Simulation summary

Compound  Space group  Functional  Result
Zn2Au2MgCa  P-3m1  r²SCAN  number of 5d electrons per gold atom in filled states 9.8; mean energy of the filled gold 5d states measured from the Fermi level -4.93 eV; number of 3d electrons per zinc atom in filled states 10; mean energy of the filled zinc 3d states measured from the Fermi level -7.55 eV
Zr2VPtN  P4/mmm  r²SCAN  number of 2p electrons per nitrogen atom in filled states 4.1; mean energy of the filled nitrogen 2p states measured from the Fermi level -5.29 eV
Hg2K2RbBr7  I4/mmm  r2SCAN+rVV10  number of 4p electrons per rubidium atom in filled states 6.0; Rb 4p-band center vs. VBM (occupied states) -9.96 eV; number of 3p electrons per potassium atom in filled states 6.0; K 3p-band center vs. VBM (occupied states) -12.88 eV; number of 5d electrons per mercury atom in filled states 10; Hg 5d-band center vs. VBM (occupied states) -6.05 eV
Sn2Ni4MnCr  R-3m  r²SCAN  number of 5s electrons per tin atom in filled states 1.4; mean energy of the filled tin 5s states measured from the Fermi level -8.84 eV; number of 5p electrons per tin atom in filled states 3.3; mean energy of the filled tin 5p states measured from the Fermi level -4.29 eV
Y4GaCBi  Cmcm  r²SCAN  number of 4d electrons per yttrium atom in filled states 1.9; number of 4s electrons per gallium atom in filled states 1.3; mean energy of the filled gallium 4s states measured from the Fermi level -6.02 eV; number of 4p electrons per gallium atom in filled states 2.7; mean energy of the filled gallium 4p states measured from the Fermi level -1.25 eV; number of 2p electrons per carbon atom in filled states 3.3
PtPd3Sc  C2/m  r²SCAN  number of 3d electrons per scandium atom in filled states 1.7; mean energy of the filled scandium 3d states measured from the Fermi level -2.80 eV; number of 4d electrons per palladium atom in filled states 9.3; mean energy of the filled palladium 4d states measured from the Fermi level -2.72 eV; number of 5d electrons per platinum atom in filled states 9.0; mean energy of the filled platinum 5d states measured from the Fermi level -3.16 eV
CaSb2F8  C2/m  r2SCAN+rVV10  number of 5s electrons per antimony atom in filled states 1.7; Sb 5s-band center vs. VBM (occupied states) -4.93 eV; number of 5p electrons per antimony atom in filled states 1.1; Sb 5p-band center vs. VBM (occupied states) -3.88 eV; number of 2p electrons per fluorine atom in filled states 5.7; F 2p-band center vs. VBM (occupied states) -3.37 eV
VCl3·6H2O  P21/c  r2SCAN+U+rVV10  number of 3p electrons per chlorine atom in filled states 5.6; Cl 3p-band center vs. VBM (occupied states) -1.92 eV
Y4FeSn  P-1  r²SCAN  number of 5p electrons per tin atom in filled states 3.3; mean energy of the filled tin 5p states measured from the Fermi level -2.14 eV
AlCu2  Cmcm  r²SCAN  number of 3d electrons per copper atom in filled states 9.7; mean energy of the filled copper 3d states measured from the Fermi level -3.66 eV; number of 3p electrons per aluminum atom in filled states 2.7; mean energy of the filled aluminum 3p states measured from the Fermi level -4.25 eV
Ga2InTi3  P4/mmm  r²SCAN  number of 3d electrons per titanium atom in filled states 3.0; mean energy of the filled titanium 3d states measured from the Fermi level -1.43 eV; number of 5s electrons per indium atom in filled states 1.0; mean energy of the filled indium 5s states measured from the Fermi level -6.42 eV; number of 5p electrons per indium atom in filled states 2.4; mean energy of the filled indium 5p states measured from the Fermi level -3.28 eV
ZrV(PO4)2  C2/m  r2SCAN+U  number of 4d electrons per zirconium atom in filled states 1.7; Zr 4d-band center vs. VBM (occupied states) -6.90 eV; number of 3d electrons per vanadium atom in filled states 3.4; V 3d-band center vs. VBM (occupied states) -0.95 eV; number of 3p electrons per phosphorus atom in filled states 1.0; P 3p-band center vs. VBM (occupied states) -7.91 eV
Sn2Pd2Rh4B  I4/mmm  r²SCAN  number of 5p electrons per tin atom in filled states 2.4; mean energy of the filled tin 5p states measured from the Fermi level -4.15 eV; number of 2p electrons per boron atom in filled states 2.3; mean energy of the filled boron 2p states measured from the Fermi level -5.12 eV
AgRh5Y2B2  P4/mbm  r²SCAN  number of 2p electrons per boron atom in filled states 2.4; mean energy of the filled boron 2p states measured from the Fermi level -4.08 eV
InSc2Ge2  P4/mbm  r²SCAN  number of 3d electrons per scandium atom in filled states 1.9; mean energy of the filled scandium 3d states measured from the Fermi level -2.21 eV; number of 5s electrons per indium atom in filled states 1.1; mean energy of the filled indium 5s states measured from the Fermi level -6.47 eV; number of 5p electrons per indium atom in filled states 2.2; mean energy of the filled indium 5p states measured from the Fermi level -4.10 eV
Ba6Sb2PI3  C2/m  r2SCAN+rVV10  number of 3p electrons per phosphorus atom in filled states 5.0; P 3p-band center vs. VBM (occupied states) -0.63 eV; number of 5p electrons per iodine atom in filled states 5.7; I 5p-band center vs. VBM (occupied states) -3.70 eV
Pd2CaGe2  I4/mmm  r²SCAN  number of 4d electrons per palladium atom in filled states 9.3; mean energy of the filled palladium 4d states measured from the Fermi level -3.58 eV; number of 4s electrons per germanium atom in filled states 1.5; mean energy of the filled germanium 4s states measured from the Fermi level -9.01 eV; number of 4p electrons per germanium atom in filled states 3.1; mean energy of the filled germanium 4p states measured from the Fermi level -3.33 eV
Cu6IO8Br  Fm-3m  r²SCAN  number of 3d electrons per copper atom in filled states 9.2; Cu 3d-band center vs. VBM (occupied states) -2.73 eV; number of 5p electrons per iodine atom in filled states 2.4; I 5p-band center vs. VBM (occupied states) -6.60 eV; number of 4p electrons per bromine atom in filled states 5.7; Br 4p-band center vs. VBM (occupied states) -2.36 eV
C12H14N2O7S  P-1  r2SCAN+rVV10  number of 2p electrons per nitrogen atom in filled states 3.7; N 2p-band center vs. VBM (occupied states) -6.40 eV; number of 3p electrons per sulfur atom in filled states 1.5; S 3p-band center vs. VBM (occupied states) -7.51 eV
Pt7Sm3Sb4  C2/m  r²SCAN  number of 5d electrons per samarium atom in filled states 2.2; mean energy of the filled samarium 5d states measured from the Fermi level -3.08 eV; number of 5d electrons per platinum atom in filled states 9.0; mean energy of the filled platinum 5d states measured from the Fermi level -3.52 eV; number of 5s electrons per antimony atom in filled states 1.6; mean energy of the filled antimony 5s states measured from the Fermi level -10.23 eV
CdThP2O8  P-1  r²SCAN  number of 4d electrons per cadmium atom in filled states 10; Cd 4d-band center vs. VBM (occupied states) -6.05 eV; number of 6d electrons per thorium atom in filled states 1.3; Th 6d-band center vs. VBM (occupied states) -3.86 eV; number of 5f electrons per thorium atom in filled states 0.5; Th 5f-band center vs. VBM (occupied states) -2.49 eV
C26H26N2S4  P1  r2SCAN+rVV10  number of 3p electrons per sulfur atom in filled states 3.8; S 3p-band center vs. VBM (occupied states) -5.23 eV
NbS  P-6m2  r²SCAN  number of 4d electrons per niobium atom in filled states 4.4; mean energy of the filled niobium 4d states measured from the Fermi level -3.65 eV; number of 3p electrons per sulfur atom in filled states 4.3; mean energy of the filled sulfur 3p states measured from the Fermi level -6.41 eV
Zn9Cu3Zr2  Cmcm  r²SCAN  number of 4d electrons per zirconium atom in filled states 3.8; mean energy of the filled zirconium 4d states measured from the Fermi level -1.89 eV; number of 3d electrons per copper atom in filled states 9.8; mean energy of the filled copper 3d states measured from the Fermi level -3.40 eV; number of 3d electrons per zinc atom in filled states 10; mean energy of the filled zinc 3d states measured from the Fermi level -7.53 eV